We ran PBEsol on rescaled r2SCAN geometries on a free-standing 0.7 nm thick (110) film of Nb (space group Im-3m) (3 atomic layers, with 6.4 F atoms/nm² adsorbed in an ordered layer on the top face) (remark: not checked against measurements) and found that its adsorption energy per F atom (against ½ F2, negative if bound, without zero-point energy) is -4.68 eV.